Calculated properties

| Formula | Case | Functional | Remark | Result |
|---|---|---|---|---|
| O3≡Si• dangling bond near the SiO2/Si(110) interface | 4.3 Å into the amorphous SiO2 from interface 2, total charge 0, reaction: Si-H + HCl → Si-Cl + H2 | DFT-HSE06 | one path at one site in one model; the reactants have a lower arrangement; not checked against measurements | forward barrier 1.04 eV; reaction energy (final less initial state) -1.52 eV |
| pristine Ir(111) | O atom (bonded to H and Si, and to Ir of the surface) of intact adsorbed SiMe3(OH), coverage = 0.98/nm2 | RPBE ΔSCF on r²SCAN+rVV10 geometries | its lab check passed, but had no case like this | core-level O 1s binding energy (from the Fermi level, calibrated to one measured line) 532.13 eV |
| Ga-Zn-O in the amorphous phase (Ga:Zn at. ratio 1:2) | O atom (bonded to 2 Ga and 1 Zn; 2.80 Å from the defect) at an O vacancy (charge 0; the missing O was bonded to 3 Ga and 1 Zn; nearest metals Ga at 1.6 Å, Ga at 1.7 Å, Ga at 2.1 Å, Zn at 2.4 Å and Ga at 3.1 Å) | LAK on r²SCAN geometries | such values missed their lab check; a learned potential made the glass | quadrupole coupling C_Q of ¹⁷O 4.72 MHz |
| amorphous indium gallium zinc oxide with an atomic ratio of In:Ga:Zn = 5:1:6 | O atom (bonded to 2 In and 1 Zn; 3.57 Å from the defect) at an O vacancy (charge +2; the missing O was bonded to 1 In and 3 Zn; nearest metals Zn at 2.2 Å, In at 2.3 Å, Zn at 2.3 Å, Zn at 2.9 Å and Zn at 3.7 Å) | HSE06 on r²SCAN geometries | such values missed their lab check; a learned potential made the glass; includes a lasting rearrangement of the glass | quadrupole coupling C_Q of ¹⁷O 4.53 MHz |
| [ScCl2(OH)(H2O)3] (solvent: water) | distorted octahedron, spin multiplicity 1 | ωB97M-V/SMD//B3LYP-D4 with no outer waters | - | HOMO energy -9.978 eV; LUMO energy (may be a diffuse state) 0.461 eV; continuum solvation energy -227.1 kJ/mol; dipole moment 19.57 D |
| substitutional Hf on the Ir site in amorphous Ir45Ta55 | arithmetic mean over sites | DFT-r2SCAN | a learned potential made the glass | Bader charge of Hf 1.39 e; Bader volume of Hf 12.9 Å³; magnetic moment of Hf 0 μB; distance from Hf to its nearest atom 2.60 Å |
| hydroxylated β-Ga2O3(010), with 5.8 terminal OH and 5.8 bridging OH per nm² | reaction O-H* + O-Ga(OH)2* → (O)2Ga(OH)* + H2O (condensation; following O-H* + GaMe3 → O-GaMe2* + CH4 and then O-GaMe2* + H2O → O-GaMe(OH)* + CH4 and then O-GaMe(OH)* + H2O → O-Ga(OH)2* + CH4; the grafted Ga is bonded to one O and one OH of the surface), 1.37 nm² cell | RPBE//r²SCAN+rVV10 | not checked against measurements; may be largely strain | reaction energy (to the separated products) 1.10 eV; reaction energy (to the adsorbed products, before desorption) 0.42 eV; desorption energy of the gaseous product 0.67 eV |
| bare hexagonal La2O3(0001) | ordered monolayer of the phosphonic acid C6H7O3P (R-PO(OH)2 → RPO3H* + H*, R = phenyl, H* on a surface anion), 2.99 molecules per nm², 2 per cell | rev-vdW-DF2 | this kind of calculation missed its lab check; such tilts were far too large; protons moved, so the layer isn't quite the equation's product; includes a rearrangement of the surface | mean tilt of the tails from the surface normal 20.5 degrees |
| amorphous indium gallium zinc oxide with an atomic ratio of In:Ga:Zn = 2:1:2 | O atom (bonded to 3 In and 1 Ga; 3.67 Å from the defect) at an O vacancy with one H 2.1 Å away (charge -1; as H on metal; the missing O was bonded to 3 In and 1 Zn; the metals nearest to the vacant site are Zn at 1.7 Å, In at 1.7 Å, In at 2.1 Å, In at 2.6 Å and Zn at 3.6 Å) | LAK on r²SCAN geometries | such values missed their lab check; a learned potential made the glass; it may ionize in a larger cell; metals trap two of the electrons, and in HSE06 such forms are almost never as stable as charge +1 | quadrupole coupling C_Q of ¹⁷O -1.77 MHz |
| bare Ag(111) | ordered monolayer of the phosphonic acid C11H25O4P (R-PO(OH)2 → RPO3H* + ½ H2, R = 11-hydroxyundecyl) | optB88-vdW on rev-vdW-DF2 geometries | not checked against measurements; a small difference, which magnifies errors | reaction energy per added molecule (on going from 3.47 to 3.97 per nm², negative if favourable) -3.0 eV; reaction energy per added molecule (on going from 3.97 to 4.63 per nm², negative if favourable) -2.4 eV |
| bare Cu2O(111) | recoil ejection of O from the surface, kick along the outward normal to the O atom, which has 4 O-Cu bonds to the surface and lies 1.14 Å below the highest atom, 1.24 nm² cell at 0 K, one trajectory after a recoil of 7.456 eV | r²SCAN molecular dynamics | - | greatest force pulling the O back 4.33 eV/Å; rise of the O at the greatest force 1.96 Å; angle of its flight from the normal (as the O comes clear) 5 degrees; kinetic energy of its lateral motion (as the O comes clear) 0.00 eV; kinetic energy of the slab (as the O comes clear) 0.87 eV; largest displacement in the slab (as the O comes clear) 0.57 Å |
| gaseous TaMe3 | name: trimethyltantalum | binary-encounter-Bethe (BEB) theory on G0W0 levels//ωB97X-D3(BJ) | not checked against measurements; a ground state's spin is unsure; spin-contaminated | total electron-impact ionization cross section at 50 eV 16.9 Å²; total electron-impact ionization cross section at 70 eV 17.2 Å²; total electron-impact ionization cross section at 100 eV 16.2 Å²; total electron-impact ionization cross section at 200 eV 12.4 Å²; total electron-impact ionization cross section at 500 eV 7.07 Å²; total electron-impact ionization cross section at 1000 eV 4.24 Å² |